Computed values

3R-molybdenum(IV) sulfide (R3m), two-dimensional crystal, 3 layers | DFT-LDA | directional harmonic mean hole mass ⟨1/mh*⟩⁻¹: 0.704 m₀
GaAlIn2Sb4 (I-42m) | r2SCAN meta-GGA | directional harmonic mean hole mass ⟨1/mh*⟩⁻¹: 0.090 m₀
SnGeBi4Te8 (C2/m), sheet, 2 layers | rev-vdW-DF2 | directional harmonic mean hole mass ⟨1/mh*⟩⁻¹: 0.313 m₀
Mo2NbTaO11 (R3m) | DFT-LDA (remark: doubtful) | directional harmonic mean hole mass ⟨1/mh*⟩⁻¹: 2.103 m₀
Cd12S10TeSe (P1) | DFT (PBEsol) | directional harmonic mean hole mass ⟨1/mh*⟩⁻¹: 0.296 m₀ | energy relative to the composition-weighted average of Cd6S5Se and Cd6S5Te in their Cm forms: -0.026 meV atom⁻¹
WSSe (R3m), sheet, 1 layer | DFT-LDA | directional harmonic mean hole mass ⟨1/mh*⟩⁻¹: 0.471 m₀
Bi2Cd2O4BrCl (Pm) | r²SCAN+D3(BJ)-ATM | directional harmonic mean hole mass ⟨1/mh*⟩⁻¹: 1.954 m₀ | energy relative to the composition-weighted average of CdBiO2Cl and CdBiO2Br in their P21/m forms: 1.657 meV atom⁻¹
ZrHfBr6Cl2 (P1) | PBE+D3(BJ) (remark: doubtful) | directional harmonic mean hole mass ⟨1/mh*⟩⁻¹: 1.518 m₀
Cd6S3Te2Se (P31m) | DFT (PBE) | directional harmonic mean hole mass ⟨1/mh*⟩⁻¹: 0.171 m₀ | Hill-averaged shear modulus GH: 14.78 GPa | aggregate Young's modulus Y (VRH): 39.84 GPa | frequency of the highest optical mode at Γ in the computed cell: 245.7 cm⁻¹ | energy relative to the composition-weighted average of Cd2SSe and Cd2STe in their P3m1 forms: -0.415 meV atom⁻¹ | Poisson's ratio νH in the Hill approximation: 0.348
GaInSe2 (P63mc), two-dimensional crystal, 2 layers | DFT-LDA | directional harmonic mean hole mass ⟨1/mh*⟩⁻¹: 1.902 m₀
BiSbSe2Te (R3m) | PBE+D3(BJ) | directional harmonic mean hole mass ⟨1/mh*⟩⁻¹: 0.127 m₀ | Hill-averaged shear modulus GH: 24.61 GPa | aggregate Young's modulus Y (VRH): 61.17 GPa | elastic stiffness constant C11: 83.57 GPa | elastic stiffness constant C12: 24.10 GPa
ScIn2AlN4 (Cm) | DFT (PBE) (remark: doubtful) | directional harmonic mean hole mass ⟨1/mh*⟩⁻¹: 1.206 m₀
AlGaInLuO6 (Cm) | r2SCAN meta-GGA | directional harmonic mean hole mass ⟨1/mh*⟩⁻¹: 2.463 m₀
AlGa2In2PAs4 (Cm) | vdW-DF | directional harmonic mean hole mass ⟨1/mh*⟩⁻¹: 0.317 m₀
GaAlIn6P8 (Pm) | r2SCAN meta-GGA | directional harmonic mean hole mass ⟨1/mh*⟩⁻¹: 0.211 m₀
TiSiN2O (Cc) | DFT (PBEsol) (remark: doubtful) | directional harmonic mean hole mass ⟨1/mh*⟩⁻¹: 2.223 m₀